Simulation summary

## Rh-site S at the [1-10] symmetric tilt Σ3 (112) grain boundary in CsCl-type RhAl, one solute atom per 0.87 nm²
DFT (PBEsol) results
remark: not checked against measurements
segregation energy from a substitutional site in bulk RhAl (negative if bound) (most stable site): -1.27 eV